First-principles data

- Ba$_4$SrGa$_5$Sn in P-6m2: DFT (r2SCAN) states at Fermi level with spin-orbit coupling 0.30 per eV per atom
- Mn2CrGa in P4/mmm: r²SCAN with spin–orbit coupling magnetic anisotropy constant 0.45 MJ/m³, magnetic anisotropy energy 0.055 meV per magnetic atom, magnetic anisotropy field 1.4 T, magnetic hardness parameter 0.91, bound on the energy product 136 kJ/m³, spin magnetisation 0.83 T
- Tl$_3$ZnMn$_2$F$_9$ in P-3m1: hybrid DFT (HSE06) theoretical band gap 4.5 eV
- molybdenum(V) oxide (Mo$_2$O$_5$) in I-4: r²SCAN+U mean Bader charge (Mo) 2.66 e, mean Bader charge (O) -1.07 e
- Mg5FeO6 in C2/m: r²SCAN+U volume 9 Å³/atom
- AgMgRhF$_6$ in P-31c: DFT (r2SCAN) electron mass (in the ab plane) 9.6 m_e, electron mass (along c) 4.6 m_e
- ScAg3Zn8 in P3m1: DFT (r2SCAN) (remark: metallic, and in good metals electrons carry most of the heat) bulk over shear modulus 2.75, longitudinal sound speed 4.24 km/s, transverse sound speed 2.10 km/s, mean sound speed 2.36 km/s, Debye temperature 282 K, minimum lattice thermal conductivity 0.76 W/(m K)
- LiGaSiO$_4$ in R3: DFT (r2SCAN) distance to the next valence band 0.01 eV